Computed values

With r2SCAN on r2SCAN+rVV10 geometries, we obtain for a surface Cu atom (bonded to O; 1.0 Å below the adsorbate-free surface's top heavy atom; one of 3 alike) beside reacted SiH2(NHtBu)2 (split into C8H21N2Si (on Cu and O) and OH (with O from the slab, with no bond to the surface)) on bare, unpassivated (111) Cu2O (coverage 0.81 per nm²) (remark: another termination may be more stable; the surface is metastable, as it has a lower form; includes a rearrangement of the slab; other products may be lower) a Bader charge of Cu (ground state) of 0.20 e, a Bader charge of Cu (with the core hole, counting its charge) of 0.70 e and a range of the initial-state Cu 2p3/2 shifts over the like atoms (highest less lowest) of 0.12 eV.